{"formula": "SrCuP", "sg": "#194", "xc": "HSE06", "calculated band gap E_g [eV]": 0.6}